{"compound": "a-Ga-Zn-O (cation ratio Ga:Zn = 1:1)", "system": "O atom (bonded to 2 Ga and 1 Zn; 2.84 Å from the defect) at an O vacancy with one H 2.2 Å away (charge -1; as H on metal; the missing O was bonded to 2 Ga and 2 Zn; the metals nearest to the vacant site are Ga at 1.4 Å, Ga at 1.6 Å, Zn at 2.1 Å, Zn at 2.6 Å and Zn at 2.7 Å)", "method": "LAK on r2SCAN geometries", "remark": "such values missed their lab check; a learned potential made the glass; metals trap two of the electrons", "¹⁷O QCC (C_Q) [MHz]": 4.77}
{"compound": "a-In-Ga-O (cation ratio In:Ga = 1:2)", "system": "O atom (bonded to 2 In and 1 Ga; 3.93 Å from the defect) at interstitial H (charge +1; as a hydroxyl; nearest metals Ga at 2.3 Å, In at 2.7 Å, Ga at 3.1 Å, In at 3.3 Å and Ga at 3.3 Å)", "method": "HSE06 on r2SCAN geometries", "remark": "such values missed their lab check; a learned potential made the glass", "¹⁷O QCC (C_Q) [MHz]": 5.04}